DFT results

r2SCAN with HSE06 band edges predicts that a vacancy on the beryllium sublattice in ordered BeGeAs0.5P1.5 (space group C2) has a number of unpaired electrons (q = +2) of 0.00, a number of unpaired electrons (q = +1) of 1, a number of unpaired electrons (q = 0) of 0.00, a number of unpaired electrons (q = -1) of 1 and a number of unpaired electrons (q = -2) of 0.00.